{"compound": "tetragonal Br₂Cs₂F₂Pb", "space_group": "I4/mmm", "method": "r²SCAN+rVV10", "Vzz(Br) [×10²¹ V/m²]": 9.97, "η of the EFG at Br": 0.00, "magnitude of CQ(Br) [MHz]": 74.4, "max. NQR freq. (Br) [MHz]": 37.2, "Vzz(F) [×10²¹ V/m²]": 5.13, "η of the EFG at F": 0.18}
{"compound": "tetragonal AsLi₃Pt₂", "space_group": "I4₁/amd", "method": "r2SCAN", "Vzz(As) [×10²¹ V/m²]": 4.59, "η of the EFG at As": 0.00, "magnitude of CQ(As) [MHz]": 34.5, "max. NQR freq. (As) [MHz]": 17.2}
{"compound": "tetragonal Au₄Ba₂In₃Mg", "space_group": "P4̄m2", "method": "r2SCAN", "Vzz(Ba) [×10²¹ V/m²]": -1.67, "η of the EFG at Ba": 0.24, "magnitude of CQ(Ba) [MHz]": 9.53, "max. NQR freq. (Ba) [MHz]": 4.81, "Vzz(Mg) [×10²¹ V/m²]": 1.52, "η of the EFG at Mg": 0.00}
{"compound": "orthorhombic BaFeHO₅P", "space_group": "P2₁2₁2₁", "method": "r²SCAN+U", "Vzz(Ba) [×10²¹ V/m²]": -7.93, "η of the EFG at Ba": 0.37, "magnitude of CQ(Ba) [MHz]": 45.3, "max. NQR freq. (Ba) [MHz]": 23.1, "Vzz(Fe) [×10²¹ V/m²]": 9.21, "η of the EFG at Fe": 0.85}
{"compound": "cubic Ag₃KS₄Ti", "space_group": "P4̄3m", "method": "r²SCAN+rVV10", "Vzz(K) [×10²¹ V/m²]": 0.00, "Vzz(Ag) [×10²¹ V/m²]": -4.73, "η of the EFG at Ag": 0.00, "Vzz(Ti) [×10²¹ V/m²]": 0.00, "Vzz(S) [×10²¹ V/m²]": -4.23, "η of the EFG at S": 0.00}
{"compound": "tetragonal AgSnSr₂", "space_group": "P4/mmm", "method": "r2SCAN", "Vzz(Sn) [×10²¹ V/m²]": 17.9, "η of the EFG at Sn": 0.00}
{"compound": "tetragonal CrPd₆V", "space_group": "P4/mmm", "method": "r2SCAN", "Vzz(V) [×10²¹ V/m²]": -1.04, "η of the EFG at V": 0.00, "magnitude of CQ(V) [MHz]": 1.31, "max. NQR freq. (V) [MHz]": 0.280, "Vzz(Cr) [×10²¹ V/m²]": -0.97, "η of the EFG at Cr": 0.00}
{"compound": "monoclinic Bi₂LiO₆Pa", "space_group": "P2₁/c", "method": "r2SCAN", "Vzz(Li) [×10²¹ V/m²]": -0.39, "η of the EFG at Li": 0.71, "magnitude of CQ(Li) [MHz]": 0.375, "max. NQR freq. (Li) [MHz]": 0.203, "Vzz(Bi) [×10²¹ V/m²]": -46.7, "η of the EFG at Bi": 0.53}
{"compound": "Fe2AlSi", "space_group": "P4/mmm", "method": "r2SCAN", "Vzz(Fe) [×10²¹ V/m²]": -1.29, "η of the EFG at Fe": 0.24, "Vzz(Al) [×10²¹ V/m²]": -1.05, "η of the EFG at Al": 0.00, "magnitude of CQ(Al) [MHz]": 3.74, "max. NQR freq. (Al) [MHz]": 1.12}
{"compound": "orthorhombic Ba₄Br₃N", "space_group": "Pmn2₁", "method": "r²SCAN+rVV10", "Vzz(N) [×10²¹ V/m²]": -1.40, "η of the EFG at N": 0.56, "magnitude of CQ(N) [MHz]": 0.692, "max. NQR freq. (N) [MHz]": 0.616}
{"compound": "Ca2Ga3Al", "space_group": "Fmmm", "method": "r2SCAN", "Vzz(Al) [×10²¹ V/m²]": 2.18, "η of the EFG at Al": 0.06, "magnitude of CQ(Al) [MHz]": 7.73, "max. NQR freq. (Al) [MHz]": 2.32}
{"compound": "triclinic K₂Zn(H₂P₂O₇)₂·2H₂O", "space_group": "P1̄", "method": "r2SCAN", "Vzz(K) [×10²¹ V/m²]": -1.84, "η of the EFG at K": 0.36, "magnitude of CQ(K) [MHz]": 2.68, "max. NQR freq. (K) [MHz]": 1.37, "Vzz(Zn) [×10²¹ V/m²]": -0.65, "η of the EFG at Zn": 0.72}
{"compound": "cubic H₆HgK₂Pd", "space_group": "Fm3̄m", "method": "r2SCAN", "Vzz(K) [×10²¹ V/m²]": 0.00, "Vzz(Pd) [×10²¹ V/m²]": 0.00, "Vzz(Hg) [×10²¹ V/m²]": 0.00, "Vzz(H) [×10²¹ V/m²]": 0.98, "η of the EFG at H": 0.00, "magnitude of CQ(H) [MHz]": 0.068}
{"compound": "NaBaAsF6", "space_group": "P312", "method": "r2SCAN", "Vzz(Na) [×10²¹ V/m²]": 0.47, "η of the EFG at Na": 0.00, "magnitude of CQ(Na) [MHz]": 1.19, "max. NQR freq. (Na) [MHz]": 0.594, "Vzz(Ba) [×10²¹ V/m²]": -3.87, "η of the EFG at Ba": 0.00}
{"compound": "monoclinic C₂H₄F₇OSb", "space_group": "P2₁/c", "method": "r²SCAN+rVV10", "Vzz(Sb) [×10²¹ V/m²]": -1.74, "η of the EFG at Sb": 0.29, "magnitude of CQ(Sb) [MHz]": 22.8, "max. NQR freq. (Sb) [MHz]": 6.73, "Vzz(O) [×10²¹ V/m²]": 12.2, "η of the EFG at O": 0.57}
{"compound": "rhombohedral ordered CaBr₀.₅Cl₁.₅", "space_group": "R3̄m", "method": "r²SCAN+rVV10", "Vzz(Br) [×10²¹ V/m²]": -1.13, "η of the EFG at Br": 0.00, "magnitude of CQ(Br) [MHz]": 8.45, "max. NQR freq. (Br) [MHz]": 4.22, "Vzz(Cl) [×10²¹ V/m²]": -1.99, "η of the EFG at Cl": 0.24}